Simulation summary

Within HSE06 hybrid DFT, a near-interface V_O–H defect in the m-HfO2(001)/a-SiO2 stack (m-HfO2 side of interface 1, defect-interface separation 0.7 Å) (remark: one site in one model; a metastable level; the passivant doesn't stay bonded at the defect; a nearby site is lower; a lower state of another sort isn't counted; its depth differs with its charge; this method missed its lab check) is found to have an Et − EV (+2/+1, m-HfO2) of 1.41 eV.